DFT results

orthorhombic Au6Mg5Pt in Immm, No. 71 was studied in r²SCAN, where its reflectivity (450 nm) equals 71 %, its reflectivity (550 nm) equals 72 %, its reflectivity (633 nm) equals 73 % and its reflectivity (650 nm) equals 74 %.
Within r²SCAN, tetragonal Ir2PdV2 in P4/mbm, No. 127 is found to have a reflectivity (450 nm) of 59 %, a reflectivity (550 nm) of 58 %, a reflectivity (633 nm) of 59 % and a reflectivity (650 nm) of 59 %.
Sc4SiAsSe2 in P2/m was studied in r²SCAN, where its reflectivity (450 nm) equals 35 %, its reflectivity (550 nm) equals 39 %, its reflectivity (633 nm) equals 41 % and its reflectivity (650 nm) equals 41 %.
Within r²SCAN, hexagonal CGe3Nb5 in P63/mcm, No. 193 is found to have a reflectivity (450 nm) of 47 %, a reflectivity (550 nm) of 52 %, a reflectivity (633 nm) of 56 % and a reflectivity (650 nm) of 56 %.
orthorhombic CaMg5Rh6 in Immm, No. 71 was studied in r²SCAN, where its reflectivity (450 nm) equals 50 %, its reflectivity (550 nm) equals 55 %, its reflectivity (633 nm) equals 58 % and its reflectivity (650 nm) equals 58 %.
Within r²SCAN, monoclinic As2La3Pt4 in C2/m, No. 12 is found to have a reflectivity (450 nm) of 40 %, a reflectivity (550 nm) of 45 %, a reflectivity (633 nm) of 49 % and a reflectivity (650 nm) of 50 %.
monoclinic In2Pd8Y in C2/m, No. 12 was studied in r²SCAN, where its reflectivity (450 nm) equals 50 %, its reflectivity (550 nm) equals 54 %, its reflectivity (633 nm) equals 57 % and its reflectivity (650 nm) equals 58 %.
Within r²SCAN+rVV10, orthorhombic BiCa2Ge2 in Cmmm, No. 65 is found to have a reflectivity (450 nm) of 48 %, a reflectivity (550 nm) of 40 %, a reflectivity (633 nm) of 36 % and a reflectivity (650 nm) of 35 %.
SrLaMg2 in Fm-3m was studied in r²SCAN, where its reflectivity (450 nm) equals 42 %, its reflectivity (550 nm) equals 66 %, its reflectivity (633 nm) equals 57 % and its reflectivity (650 nm) equals 59 %.
tetragonal MgNi2Ti in P4/mmm, No. 123 was studied in r²SCAN, where its reflectivity (450 nm) equals 47 %, its reflectivity (550 nm) equals 45 %, its reflectivity (633 nm) equals 42 % and its reflectivity (650 nm) equals 42 %.
Within r²SCAN+U, cubic CrO12Sr4Ta3 in Im-3m, No. 229 is found to have a reflectivity (450 nm) of 9 %, a reflectivity (550 nm) of 6 %, a reflectivity (633 nm) of 2 % and a reflectivity (650 nm) of 1 %.
Within r²SCAN, orthorhombic CaGa3Pt in Cmcm, No. 63 is found to have a reflectivity (450 nm) of 52 %, a reflectivity (550 nm) of 59 %, a reflectivity (633 nm) of 57 % and a reflectivity (650 nm) of 57 %.
Within r²SCAN, tetragonal Al8GdMn4 in I4/mmm, No. 139 is found to have a reflectivity (450 nm) of 50 %, a reflectivity (550 nm) of 48 %, a reflectivity (633 nm) of 51 % and a reflectivity (650 nm) of 51 %.
Within r²SCAN, hexagonal Ga3IrSc2 in P63/mmc, No. 194 is found to have a reflectivity (450 nm) of 46 %, a reflectivity (550 nm) of 53 %, a reflectivity (633 nm) of 50 % and a reflectivity (650 nm) of 51 %.
cubic MoNb in Pm-3m, No. 221 was studied in r²SCAN, where its reflectivity (450 nm) equals 57 %, its reflectivity (550 nm) equals 53 %, its reflectivity (633 nm) equals 57 % and its reflectivity (650 nm) equals 58 %.
Within r²SCAN, Ti2Pd3Au3 in R32 is found to have a reflectivity (450 nm) of 54 %, a reflectivity (550 nm) of 46 %, a reflectivity (633 nm) of 50 % and a reflectivity (650 nm) of 52 %.
monoclinic Ba4I2SiTe in P2/m, No. 10 was studied in r²SCAN+rVV10, where its reflectivity (450 nm) equals 20 %, its reflectivity (550 nm) equals 21 %, its reflectivity (633 nm) equals 21 % and its reflectivity (650 nm) equals 20 %.
Ca2Rh5Ga2Sn in P4/mbm was studied in r²SCAN, where its reflectivity (450 nm) equals 45 %, its reflectivity (550 nm) equals 53 %, its reflectivity (633 nm) equals 57 % and its reflectivity (650 nm) equals 57 %.
tetragonal BaRuSn3 in I4mm, No. 107 was studied in r²SCAN, where its reflectivity (450 nm) equals 42 %, its reflectivity (550 nm) equals 48 %, its reflectivity (633 nm) equals 51 % and its reflectivity (650 nm) equals 53 %.
Within r²SCAN+rVV10, rhombohedral PS2Zr2 in R-3m, No. 166 is found to have a reflectivity (450 nm) of 31 %, a reflectivity (550 nm) of 23 %, a reflectivity (633 nm) of 39 % and a reflectivity (650 nm) of 42 %.
Within r²SCAN, tetragonal AgAl3Y in I4mm, No. 107 is found to have a reflectivity (450 nm) of 57 %, a reflectivity (550 nm) of 57 %, a reflectivity (633 nm) of 59 % and a reflectivity (650 nm) of 59 %.
Ca4Cu3Ga in Pmm2 was studied in r²SCAN, where its reflectivity (450 nm) equals 55 %, its reflectivity (550 nm) equals 66 %, its reflectivity (633 nm) equals 68 % and its reflectivity (650 nm) equals 69 %.
Within r²SCAN+rVV10, orthorhombic Ba2GaN in Pnma, No. 62 is found to have a reflectivity (450 nm) of 31 %, a reflectivity (550 nm) of 30 %, a reflectivity (633 nm) of 28 % and a reflectivity (650 nm) of 27 %.
MgPt2O6 in P-31m was studied in r²SCAN, where its reflectivity (450 nm) equals 20 %, its reflectivity (550 nm) equals 17 %, its reflectivity (633 nm) equals 15 % and its reflectivity (650 nm) equals 16 %.